Simulation summary

Task: estimate the r²SCAN result for monoclinic Sc2NiCu6 in C2/m.
Answer: smallest interatomic separation 2.542 angstrom

Q: What does r²SCAN give for monoclinic La3Co2Ga3 in C2/m?
A: The smallest interatomic separation is 2.402 angstrom.